First-principles data

We ran r2SCAN on an O atom (bonded to 1 In, 2 Ga and 1 Zn; 2.86 Å from the defect) at an O vacancy holding one H (charge +1; as H on metal; the missing O was bonded to 1 In and 2 Ga; nearest metals Ga at 1.9 Å, In at 2.0 Å, Ga at 2.9 Å, In at 3.1 Å and Zn at 3.3 Å) in amorphous In-Ga-Zn oxide (In:Ga:Zn = 1:2:1) (remark: not checked against measurements; a learned potential made the glass; includes a lasting rearrangement of the glass; without the cell's charged background, about 0.2 eV higher per unit of positive charge; with the core hole its sign may differ) and found that its initial-state O 1s binding-energy shift (relative to its element's mean in the defect-free film) is -0.25 eV and its initial-state O 1s binding-energy shift (relative to the same atom without the defect) is -0.20 eV.
We ran r2SCAN on an O atom (bonded to 2 In, 1 Ga and 1 Zn; 2.87 Å from the defect) (the higher in shift of 2 such) at an O vacancy holding one H (charge +1; as H on metal; the missing O was bonded to 2 In and 1 Ga; nearest metals Ga at 1.9 Å, In at 2.0 Å, In at 2.4 Å, Ga at 3.3 Å and Zn at 3.4 Å) in a-InGaZnO4 cooled at a rate of 3 × 10¹² K/s (remark: not checked against measurements; a learned potential made the glass; without the cell's charged background, about 0.2 eV higher per unit of positive charge; with the core hole its sign may differ) and found that its initial-state O 1s binding-energy shift (relative to its element's mean in the defect-free film) is 0.34 eV and its initial-state O 1s binding-energy shift (relative to the same atom without the defect) is -0.02 eV.